DFT results

RPBE ΔSCF on r²SCAN+rVV10 geometries gives a surface Co atom (bonded to 9 Co, and to B of the adsorbate; 0.1 Å above the adsorbate-free surface's top heavy atom; one of 2 alike) beside reacted B2H6 (split into B2H5 (on Co) and H (on Co)) on bare Co(0001) (coverage 1.19 per nm²) (remark: its lab check passed, but had no case like this; other products may be lower; about the mean of a spin-split line) a core-level Co 2p3/2 binding-energy shift (relative to the substrate's own line) of -0.18 eV.

RPBE ΔSCF on r²SCAN+rVV10 geometries predicts that a surface Co atom (bonded to 7 Si, and to 2 C of the adsorbate; 0.2 Å below the adsorbate-free surface's top heavy atom) beside intact adsorbed hexafluoroacetylacetone (enol) on bare CoSi2(111), ending in a Si-Co-Si trilayer (coverage 0.91 per nm²) (remark: its lab check passed, but had no case like this) has a core-level Co 2p3/2 binding-energy shift (relative to the substrate's own line) of 0.14 eV.